Computed values

Compound & Symmetry & System & Theory & Volume [Å³ per atom] \\
\hline
GeSSeSn & Pm, monoclinic & - & rev-vdW-DF2 & 24.1 \\
O$_6$SnSr$_2$Zr & P4/m, tetragonal & +1% (001) biaxial strain & MACE-MPA-0+D3(BJ) (machine-learned potential) & 14.0 \\
CaF$_4$Fe & I4/mcm, tetragonal & +1.2% (001) biaxial strain & MACE-MPA-0 (machine-learned potential) & 13.5 \\
Hf$_2$Ti$_7$ & Amm2, orthorhombic & +3% uniaxial deformation along [100] & DFT-LDA & 17.3 \\